Calculated properties

Crystal & Space group & Case & Method & Result \\
\hline
ordered ZrSe$_{0.25}$S$_{1.75}$ & R3m & - & GGA-PBEsol & calculated band-gap energy 0.15 eV \\
InSb$_3$SeTe$_5$ & R3m & V$_{\mathrm{Te}}^{0}$ (site 4 of 5), relative to the pure elements, supercell of 40 atoms & r2SCAN+D3(BJ) & defect formation energy 1.57 eV \\